{"compound": "Al(C5H5)(N(CH₃)₂)2* decomposition to Al(N(CH₃)₂)2* and C5H5* on the Al/Co-terminated CoAl(110) slab", "method": "optB88-vdW//rev-vdW-DF2", "remark": "this method puts whole depositions too far uphill; the program warned about an electronic state", "reaction energy (each species adsorbed separately) [eV]": -0.06}
{"compound": "(0001)-oriented β-Si₃N₄ with 6.0 NH₂ and 6.0 NH surface species per nm²", "system": "band of the symmetric N-H stretch of hydrogen-bonded NH2 bonded to Si (one mode per cell) at the reacting site before the step N-MoF5* + NH3 → N-MoF4(NH2)* + HF (earlier: MoF6 binds at N-H and loses F as HF; one surface proton had also moved), cell covering 1.5 square nanometres", "method": "r2SCAN+rVV10", "remark": "such values missed their lab check in r2SCAN+rVV10", "harmonic wavenumber [cm-1]": 3486, "harmonic wavenumber with D in place of H [cm-1]": 2521}
{"compound": "amorphous InGaZnO4 (cooled at 3 K/ps)", "system": "O atom (bonded to 1 In, 1 Ga and 2 Zn; 2.98 Å from the defect) at interstitial H (charge -1; as a hydroxyl; nearest metals Zn at 2.5 Å, Zn at 2.6 Å, Ga at 2.7 Å, Zn at 2.8 Å and Ga at 3.2 Å)", "method": "r2SCAN", "remark": "such values missed their lab check; a learned potential made the glass; metals trap two of the electrons, and in HSE06 such forms are almost never as stable as charge +1; includes a lasting rearrangement of the glass", "quadrupole coupling C_Q of ¹⁷O [MHz]": -2.87, "field-gradient asymmetry η": 0.42}
{"compound": "gaseous CHFClBr⁺", "system": "doublet, cation of: bromochlorofluoromethane", "method": "ωB97X-D3(BJ)", "Hirshfeld charge on the C atom [e]": 0.14, "Hirshfeld charge on the H atom [e]": 0.12, "Hirshfeld charge on the F atom [e]": 0.01, "Hirshfeld charge on the Cl atom [e]": 0.27, "Hirshfeld charge on the Br atom [e]": 0.45, "Hirshfeld spin population on the C atom": 0.01}
{"compound": "Ge–O bond cleavage in Ge(OH)₂F-OGe(OH)₃ (a cluster model of GeO₂) by F⁻ in aqueous solution", "system": "3 added explicit waters, c(etchant) = 1 mol/L, along the associative path", "method": "ωB97M-V/SMD//B3LYP-D4", "remark": "this method missed its lab check", "electronic energy of the reactant complex relative to the separated reactants [kJ/mol]": -85.8, "electronic energy of the first transition state relative to the separated reactants (Ge-F forms) [kJ/mol]": -83.3, "electronic energy of the first intermediate relative to the separated reactants (adduct) [kJ/mol]": -123.9, "electronic energy of the second transition state relative to the separated reactants (Ge-O forms) [kJ/mol]": -83.7, "electronic energy of the second intermediate relative to the separated reactants (adduct) [kJ/mol]": -102.5, "electronic energy of the third transition state relative to the separated reactants (2 H transfers) [kJ/mol]": -65.4}
{"compound": "In-Ga-Zn oxide (amorphous, 2:1:1 metal atomic ratio)", "system": "In atom (neighbours O at 2.02, 2.13, 2.16, 2.18 and 2.20 Å; H at 2.09 Å; nearest metal Zn at 2.88 Å; 2.09 Å from the defect) at an O vacancy holding two H (charge +1; as two H on metals; the missing O was bonded to 1 In, 1 Ga and 1 Zn; nearest metals Zn at 1.7 Å, Ga at 2.0 Å, In at 2.3 Å, Ga at 2.8 Å and Zn at 3.6 Å)", "method": "HSE06 on r2SCAN geometries", "remark": "a learned potential made the glass; the structure isn't a minimum in HSE06; this form is never the stable one in HSE06", "net s spin on the atom (in its PAW sphere) [electrons]": -0.003, "net p spin on the atom (in its PAW sphere) [electrons]": 0.001, "net d spin on the atom (in its PAW sphere) [electrons]": 0.008}
{"compound": "GaN", "system": "N antisite on the Ga site (NGa), most stable configuration of each charge state", "method": "r2SCAN", "remark": "not checked against measurements", "transition level above valence band (+1/0) [eV]": 1.35, "pressure coefficient of the transition level's height above the valence band (+1/0) [meV/GPa]": 10, "pressure coefficient of the transition level's depth below the conduction band (+1/0) [meV/GPa]": 26}
{"compound": "polar Pca2₁ ZrO₂ with cation-site fractions of 6.25% Lu and 6.25% Nb", "system": "relaxed lattice parameters and positions (zero stress), one Zr₂₈Lu₂Nb₂O₆₄ SQS, no configurational averaging", "method": "HSE06", "remark": "not checked against measurements", "Hill bulk modulus [GPa]": 198, "Hill shear modulus [GPa]": 105}